BaBiMgOsO6 [#146]
functional: HSE06 hybrid DFT
magnetic moment: 0.00 μB per atom

Sr4Bi6O19 [I23]
functional: HSE06 with spin-orbit coupling
excess of the least direct gap over the band gap by HSE06 with spin-orbit coupling: 0.01 eV
narrowing of HSE06's band gap by spin-orbit coupling: -0.04 eV